Within PBEsol, the (11-20) facet of Rh-Pt compound RhPt₃ (space group #166) (slab thickness = 5.5 Å) is found to have a WF of 5.36 eV.
The (100) facet of Zr-Mo compound ZrMo₄ (space group #87) (slab thickness = 14.3 Å) was studied in HSEsol, where its WF equals 4.36 eV.
a (110)-oriented ordered Zr₀.₅Ti₀.₅Pd surface (space group #123) (slab thickness = 10.8 Å) was studied in HSE06, where its WF equals 3.81 eV.
Within optB88-vdW, the (101) facet of Hf-Ti-Rh compound Hf₂TiRh₃ (space group #123) (slab thickness = 8.8 Å) is found to have a WF of 4.21 eV.